[r²SCAN+rVV10] SiMe3Cl adsorbed on diamond(100)-(2×1), with one H on each dimer atom, undissociated, 0.99 molecules/nm²: shortest nonbonded distance from Cl of the adsorbed species to H of the substrate surface = 2.89 Å
[rev-vdW-DF2] dissociation of adsorbed CH3CHC into adsorbed CH2CHC and H on Ir(211) (remark: not checked against measurements): ΔE of reaction with adsorbates at infinite separation = -0.57 eV